Calculated properties

Formula & Symmetry & Case & Theory & Remark & Result & experimental value \\
\hline
scandium niobium germanide (ScNbGe) & - & (001) surface slab, about 7 Å thick (on the ordered crystal's own axes) & BLYP & - & work function 2.31 eV & - \\
zirconium fluoride (ZrF₄) & No. 68 & 2D slab, 2 layers & r2SCAN+D3(BJ) & - & hole eff. mass (directional harmonic avg.) 2.147 mₑ & - \\
metallic rhodium (Rh) & - & (0001) surface slab, about 13 Å thick & GGA-PBEsol & - & work function 5.22 eV & - \\
CrZr2TaC4 & Cmmm & - & HISS & - & density of states within about 0.4 eV of the Fermi energy 0.097 states/eV per atom; electron spin polarization in an energy window around EF 11.94 %; maximum spin magnetic moment on a single atom 2.768 μB & - \\
Pd₂AgZn intermetallic & No. 123 & - & LDA (VWN) & - & density of states within about 0.4 eV of the Fermi energy 0.258 states/eV per atom & - \\
YTaAl & P4/nmm & neutral Y vacancy, 24-atom cell & HSE & - & density of states within about 0.4 eV of the Fermi energy 0.590 states/eV per atom & - \\
Nb3MoCo4Si4 & Pm & - & r²SCAN & - & average nearest-neighbor distance around Nb (CN = 11) 2.727 Å; average nearest-neighbor distance around Mo (CN = 11) 2.713 Å & - \\
LaRhPdGa₂ intermetallic & No. 129 & (100) surface, 8.7 Å film & DFT-LDA & - & density of states within about 0.2 eV of the Fermi energy 0.771 states/eV per atom & - \\
Sc4AsTe3Se & Cm & - & PET-OMAD-S (machine-learned potential) & - & ΔHf -1.31 eV atom⁻¹ & - \\
YPd2Ge2 & I4/mmm & (100) surface, 6.3 Å film & HSE & - & work function 4.23 eV & - \\
zirconium oxide (Zr₃O) & No. 182 & (112̄0) surface, 8.4 Å film & GGA-PBEsol & - & surface energy γ 2.35 J/m^2 & - \\
lanthanum rhodium gallium germanide (LaRh₂GaGe) & No. 107 & - & SOGGA & - & density of states within about 0.4 eV of the Fermi energy 0.505 states/eV per atom & - \\
BaY₂SeS₂ & No. 12 & - & SevenNet-l3i5 (machine-learned potential) & - & volume per atom 25.5 Å³/atom & - \\
In5NP2As2 & Cm & neutral In vacancy (site 3 of 5), 30-atom cell & r2SCAN+D3(BJ)-ATM & - & total spin moment ms of the cell 0.926 μB; maximum spin magnetic moment on a single atom 0.099 μB & - \\
Y2Ir3Ga & R-3m & neutral Ga vacancy, 24-atom cell, from the pure elements & r2SCAN-L & doubtful: it includes the strain energy of another functional's geometry & ΔEf 2.66 eV & - \\
Mg4Pt2InAl & P-6m2 & Cd substituting for In, 1 in 4 & r²SCAN & - & lattice parameter a 4.513 Å; c-axis lattice parameter 8.477 Å; ⟨dNN⟩ (dopant site, 3-fold coordination) 2.639 Å; per-atom volume change ΔV/V0 -0.099 % & - \\
alpha-cristobalite silicon dioxide(001) slab & No. 92 & 8.8 Å film & optB88-vdW & - & ionization potential (IP) 8.30 eV & SiO2 (amorphous): ionisation energy = 9.4 eV \\
Pt₅Al₃ intermetallic & No. 55 & substitutional silver impurity at the platinum site (next to 5 Al and 7 Pt), 1 in 20 & HSE & - & density of states within about 0.4 eV of the Fermi energy 0.247 states/eV per atom & - \\
zirconium ruthenium silicide (ZrRu₂Si₂) & No. 139 & (100) surface, 4.1 Å film & vdW-DF2 & - & density of states within about 0.2 eV of the Fermi energy 1.122 states/eV per atom & - \\
Nb₂Mn₃Rh intermetallic & No. 194 & - & r2SCAN+rVV10 & - & density of states within about 0.4 eV of the Fermi energy 1.000 states/eV per atom & - \\
barium magnesium platinum germanide (BaMgPtGe₂) & No. 119 & (100) surface, 8.8 Å film & GGA-PBEsol & - & work function 3.38 eV & - \\
NiBi₃ intermetallic & No. 62 & - & GGA-PBEsol & - & volume per atom 25.4 Å³/atom & - \\
lanthanum orthoantimonate (LaSbO₄) & No. 15 & - & GGA-PBEsol & doubtful & hole eff. mass (directional harmonic avg.) 1.857 mₑ & - \\
Ca₂Pd₂Bi intermetallic & No. 127 & (100) surface, 7.8 Å film & PET-MAD-S 1.6 (machine-learned potential) & - & surface energy γ 0.84 J/m^2 & - \\